First-principles data

Slack's formula on r²SCAN's elastic constants predicts that scandium oxysulfide (P6_3/mmc, hexagonal) has a lattice thermal conductivity at 300 K by Slack's formula of 13.7 W/(m K).